DFT results

Crystal, Symmetry, Functional, Calculated smallest direct gap [eV], Median energy of the optical transitions [eV]
Zn3InAlSe6, R3, HSE06, 2.338, 6.487